* Zr2(PO4)2(SeO4) [Cc, monoclinic]: r2SCAN meta-GGA effective mass of holes in the c direction 2.5 mₑ, b-axis hole effective mass 18 mₑ
* La2ZnSnO6 [R-3, rhombohedral]: r2SCAN meta-GGA effective mass of holes in the a–b plane 1.5 mₑ, effective mass of holes in the c direction 1.1 mₑ
* K2NpTe3 [C2/m, monoclinic]: r²SCAN+rVV10 hole effective mass at 7° from the a* axis 4.3 mₑ, hole band mass in a direction inclined at 7° to [001] 5.7 mₑ, b-axis hole effective mass 6.7 mₑ
* Na2CuAuF8 [P-1, triclinic]: r2SCAN meta-GGA effective mass of holes in the c direction 1.2 mₑ
* NiMn5Cl12 [C2/m, monoclinic]: r²SCAN+U+rVV10 mh* (∥ a) 2.0 mₑ, b-axis hole effective mass 2.0 mₑ
* weberite-type Nd3NbO7 [Cmcm, orthorhombic]: r2SCAN meta-GGA b-axis hole effective mass 1.1 mₑ, mh* (∥ a) 2.4 mₑ, effective mass of holes in the c direction 4.9 mₑ
* C6H4BrNO2 [P2_1/c, monoclinic]: r²SCAN+rVV10 mh* (∥ a) 1.8 mₑ, b-axis hole effective mass 3.1 mₑ, hole effective mass perpendicular to the ab plane 12 mₑ
* Mg2SnTa2O8 [C2/c, monoclinic]: r2SCAN meta-GGA hole band mass in a direction inclined at 11° to [001] 3.5 mₑ, hole effective mass at 11° from the a* axis 7.4 mₑ, b-axis hole effective mass 14 mₑ